compound; symmetry; experiment; functional; result
ordered MoSe1.5Te0.5; P-3m1; -; PBE+D3(BJ); "elastic constant C33 66.11 GPa; elastic constant C44 23.27 GPa; Poisson's ratio (Hill average) 0.199"
wurtzite GaP; P63mc; "GaP (F-43m): longitudinal speed of sound 6.32 km/s (298 K), transverse speed of sound 3.75 km/s; GaP (zinc-blende, F-43m): Knoop hardness 950 kgf/mm²; GaP (zincblende, F-43m): Poisson's ratio 0.307"; PBEsol; "elastic constant C33 184.8 GPa; elastic constant C44 40.34 GPa; Poisson's ratio (Hill average) 0.260; Vickers hardness (empirical estimate) 7.474 GPa; longitudinal speed of sound in a polycrystal 6.137 km/s; transverse speed of sound in a polycrystal 3.493 km/s"